Simulation summary

* TlBiO2 (space group Pbcm): r2SCAN meta-GGA elastic shear modulus 13 GPa, E-modulus 31 GPa